DFT results

CaAgZn4 in F-43m, neutral Zn vacancy, 24-atom cell by DFT-PBEsol (remark: doubtful) → DOS near E_F (about ±0.4 eV) 0.351 states/eV per atom
(001) AlV4Se8 surface in F-43m, 10.1 Å thick film by DFT (r2SCAN) → magnetization M 0.54 Bohr magnetons per atom